Calculated properties

[r2SCAN-L] ordered Ta0.8Nb0.2Ir (P4/mmm) (remark: doubtful: it includes the strain energy of another functional's geometry): formation enthalpy = -0.6 eV/atom
[DFT-PBEsol] (100) SrAu2SnS4 surface (I222), 16.2 Å film: IP = 5.5 eV
[DFT-r2SCAN] (11-20) Ba2NiGe surface (R3m), 4.3 Å film: surface formation energy = 0.5 J m⁻²
[HSEsol] (111) Cs2ThCl6 surface (Fm-3m), 12.3 Å film (remark: doubtful: it includes the strain energy of another functional's geometry): surface formation energy = 0.0 J m⁻²